TaMoSe4 (space group P-6m2, #187)
functional: HSE06+D3(BJ)
volume per atom: 19.7 Å³ per atom

Al4P2AsSb (space group Pmm2)
functional: hybrid DFT (HSE06)
calculated Eg: 1.14 eV

YIn2Si2 (space group I4/mmm, #139), in the Mg2YSi2 lattice
functional: DFT (PBEsol)
DOS within ~0.2 eV of EF: 0.538 states/eV per atom
direction-averaged Drude plasma frequency: 6.980 eV
intraband plasma energy for polarisation parallel to the basal plane: 5.851 eV
c-axis Drude plasma frequency: 8.814 eV
orientation-averaged ρλ product: 8.967 10⁻¹⁶ Ω m²
ρλ perpendicular to the c-axis: 12.67 10⁻¹⁶ Ω m²

Ni5In (space group C2/m)
functional: DFT (PBEsol)
DOS within ~0.2 eV of EF: 1.387 states/eV per atom
spin polarization near the Fermi level: -45.18 %
isotropic shear modulus μ (Hill approximation): 70.02 GPa
polycrystalline Young's modulus (Hill): 187.2 GPa
max. atomic spin moment ms: 0.300 μB
Poisson's ratio (Hill): 0.337

Cu6AuGe (space group P-6m2, #187)
functional: DFT (r2SCAN)
DOS within ~0.2 eV of EF: 0.315 states/eV per atom

Cu5Ag2 (space group I4/mmm, #139)
functional: DFT (PBEsol)
heat of formation: 0.05 eV per atom

half-Heusler BiFeNb
functional: revTPSS
volume per atom: 18.2 Å³ per atom

zinc-blende ZnO, +1.2% strain applied along the [001] axis
functional: mBEEF
strain energy: -0.327 meV atom⁻¹
uniaxial tensile stress (negative in compression): -0.780 GPa